Computed values

crystal  space group  system  method  remark  result
the gas-phase reaction SiMe3(NHSiMe3) → SiMe3 + NHSiMe3  -  -  a collision-limit estimate on r²SCAN-D4//PBE0-D3(BJ)  not checked against measurements  log10 of the upper-bound first-order rate constant (s⁻¹) in the high-pressure limit at 200 °C -29.4; log10 of the upper-bound first-order rate constant (s⁻¹) in the high-pressure limit at 300 °C -20.7; log10 of the upper-bound first-order rate constant (s⁻¹) in the high-pressure limit at 400 °C -14.6
gaseous AlMe2(NEt2)  -  name: (diethylamido)dimethylaluminium  ωB97X-D3(BJ)  -  zero point energy (ZPE) 5.757 eV
product adduct of the vapor-phase abstraction step NbBr₅ + SiCl₃ → NbBr₄ + SiBrCl₃  -  doublet  r²SCAN-D4//ωB97X-D3(BJ)  not checked against measurements  ΔH_298 with respect to the isolated reactants -116.7 kJ mol⁻¹
aqueous reaction HOOCCOOH + Zn(OH)(OSn(OH)3)(H2O)2 → Sn(OH)3(OC(O)(C(O)(OH))) + Zn(OH)2(H2O)2  -  undissociated molecules at 1 mol/L in pure water, no explicit solvent  ωB97M-V/SMD//B3LYP-D4  checked against only a few measurements  reaction free energy at 25 °C -4.0 kJ mol⁻¹; electronic energy of reaction 20.7 kJ mol⁻¹
silanol-terminated SiO₂ (α-cristobalite, (101) face) with 4.9 single ≡Si–OH sites per nm²  -  Cl atom (in Cl2HMoO2; bonded to Mo; accepting an H bond from O; one of 2 alike) of the adsorbed product of the step O-MoOCl3* + H2O → O-MoOCl2(OH)* + HCl (earlier: MoOCl4 binds at O-H and loses Cl as HCl), coverage 0.61 per nm²  HSE06 ΔSCF on r²SCAN+rVV10 geometries  not checked against measurements; the product may have lower forms  chemical shift ΔEb of the chlorine 2p3/2 binding energy relative to chlorine bonded to molybdenum in MoOCl₄ vapour -1.35 eV
polar orthorhombic HfO₂ (space group Pca2_1) with 3.12% of the cations replaced by Al and 1.56% of the anions replaced by F  -  stress-free, one quasi-random Hf31AlO63F cell, uniform polarization reversal with the polar and spacer layers swapping roles  PBEsol  the same calculation in r2SCAN+rVV10 missed its lab check; real films switch at far lower fields  intrinsic Ec from the steepest slope of the path (forward) 14.7 MV/cm; backward intrinsic coercive field (maximum-slope estimate from the switching path) 12.7 MV/cm
hexafluorobutadiene adsorbed on Si(100)-(2×1), with one H on each dimer atom  -  coverage 0.85 per nm², intact  RPBE-D3//r²SCAN+rVV10  not checked against measurements; at best metastable, as a reacted form is lower in r2SCAN+rVV10  energy of adsorption, negative when adsorption is favorable -0.20 eV
amorphous phase of InGaZnO₄ (3 K/ps quench)  -  O atom (bonded to 2 In and 1 Zn; 3.63 Å from the defect) at an O vacancy (charge +2; the missing O was bonded to 1 Ga and 2 Zn; nearest metals Ga at 2.0 Å, Zn at 2.1 Å, Zn at 2.7 Å, Ga at 3.1 Å and Ga at 3.1 Å)  LAK on r²SCAN geometries  such values missed their lab check; a learned potential made the glass; the structure isn't a minimum in HSE06; includes a lasting rearrangement of the glass  electric quadrupole coupling constant C_Q of the O-17 nucleus 4.48 MHz
F + Bi system (two neutral atoms in free space)  -  lowest electronic state found, spin-unrestricted  scalar-relativistic r²SCAN  -  2M_S at R = 0.25 Å 0.00; 2M_S at R = 0.3 Å 0.00; 2M_S at R = 0.4 Å 2; 2M_S at R = 0.45 Å 2; 2M_S at R = 0.5 Å 2; 2M_S at R = 0.6 Å 0.00
gaseous GeMe3(OSiMe3)  -  name: trimethyl(trimethylsiloxy)germane  ωB97X-D3(BJ)  -  zero point energy (ZPE) 6.174 eV
interstitial N at the coincidence interface of C54 TiSi2(001) with Ti-terminated TiN(111)  -  one solute atom per 1.38 nm², matched at 7:19 surface cells, rotated by 4.2°, TiN strained by -3.1% and -3.6%, with a the shortest axis and c the longest  r2SCAN  not checked against measurements; an idealized interface, with no sites tried inside the TiN; may not be fully relaxed; the host has moments that may be an artifact; the interface was relaxed in a higher electronic state; the conductor would break within itself first  interstitial-solute segregation energy to the TiN fracture surface from bulk TiSi₂ (negative for favorable segregation) -3.08 eV
CuPt₇  Fm-3m  r2SCAN structure  LAK  -  resistivity–mean free path product, constant-λ approximation 5.12 ×10⁻¹⁶ Ω m²